rearranged form of bare monoclinic HfO2(001), then modified (added HCl: 5.7 per nm²), recoil ejection of HfCl2 from the surface, collective kick of the HfCl₂ unit (shared ligands in) along the surface normal, outward, 5 Hf–O and 1 Cl–Hf bonds to the surface, Hf at −2.20 Å relative to the highest atom, 1.06 nm² cell, 0 K by PBEsol on r2SCAN geometries (remark: not checked against measurements) -> single-point removal energy of neutral HfCl₂ with no geometry optimization 16.95 eV
H-passivated Si(111) (initially one H per top-layer Si) with HF added at a coverage of 2.6 nm⁻², recoil ejection of Si2HF3 from the surface, surface-normal impulse toward the vacuum on all of Si₂HF₃, linked to the slab by 2 Si–Si bonds, its Si located 2.96 Å below the uppermost atom, 1.15 nm² cell at 0 K by RPBE on r2SCAN geometries (remark: the same calculation in r2SCAN missed its lab check on differences between elements' cohesive energies) -> single-point removal energy of neutral Si₂HF₃ with no geometry optimization 4.09 eV